1. SiO2(101) surface in the α-cristobalite phase with a silanol number of 4.9 OH/nm² (single silanols), etch step (*O)SiF3 + HCOOH(g) → *OH + SiF3(OCHO)(g) (HCOOH breaking the last Si-O back bond; once the site has reacted with 2 HF), cell area 1.63 nm²: r2SCAN+rVV10 (remark: this method missed its lab check on barriers; a higher saddle may lie on the way; the saddle covers only a later part of the step; the saddle covers only part of the step; the saddle may be that of another motion) E_a,rev (from adsorbed products) 0.44 eV